DFT results

According to HSE, a F-for-O substitution paired with a N-for-O substitution in monoclinic ZrO₂ [P2₁/c, no. 14] (charge -1, spin 1/2, on the O site with 4 Zr at a mean 2.21 Å and the O site with 3 Zr at a mean 2.09 Å, about C1 symmetry, nucleus: Zr with 7 O at 2.05 to 2.30 Å, 3.3 Å from the atom with the most spin) (remark: hardly checked against measurements for such a metal; the orbital term is left out, and may be large; the isotropic part lacks core polarization) has an axial ⁹¹Zr hyperfine coupling b (A∥ = a + 2b) of -1.86 MHz.
According to r2SCAN on HSE06 geometries, a missing Si atom in zircon (ZrSiO₄) (charge 0, spin 1, about C1 symmetry, nucleus: Zr with 8 O at 1.97 to 2.37 Å, 4.27 Å from the atom with the most spin) (remark: a lower, rearranged state exists; the state is in doubt; the isotropic part lacks core polarization; in a test radical the isotropic part was over 25% off the all-electron value) has an axial ⁹¹Zr hyperfine coupling b (A∥ = a + 2b) of -0.76 MHz.
According to HSE, a N-for-O substitution paired with a W-for-Hf substitution in HfZrO₄ [Pc, no. 7] (polar orthorhombic phase, Hf and Zr in alternate (001) planes, charge 0, spin 1/2, on the O site with 2 Hf and 1 Zr at a mean 2.11 Å, about C1 symmetry, nucleus: Zr with 7 O at 2.04 to 2.28 Å, 3.4 Å from the atom with the most spin) (remark: hardly checked against measurements for such a metal; the isotropic part lacks core polarization) has an axial ⁹¹Zr hyperfine coupling b (A∥ = a + 2b) of -0.86 MHz.